Computed values

At the r2SCAN on r2SCAN+rVV10 geometries level, a surface Si atom (bonded to H, Si and 4 Ti; level with the adsorbate-free surface's top heavy atom) beside reacted trisilylamine (split into H8NSi3 (on Si and Ti) and H (on Si and Ti)) on clean C54-TiSi₂(001) (at a coverage of 0.64/nm²) (remark: the thin slab distorts; the surface is metastable, as it has a lower form; other products may be lower) shows a Bader charge of Si (ground state) of -0.04 e and a Bader charge of Si (with the core hole, counting its charge) of -0.68 e.

At the r2SCAN+rVV10 on rescaled r2SCAN geometries level, migration of the F interstitial in Ru₂Al₃ (I4/mmm) (remark: not checked against measurements; the barrier differs much at the rougher settings that chose the path) shows a migration barrier for diffusion in three dimensions (without zero-point energy) of 2.27 eV and a migration barrier for diffusion in three dimensions (with zero-point energy from r2SCAN) of 2.28 eV.